orthorhombic Al$_{2}$Ni$_{5}$Zn (Cmmm, orthorhombic) / DFT (PBEsol) / density of states within about 0.4 eV of the Fermi level 0.451 states/eV per atom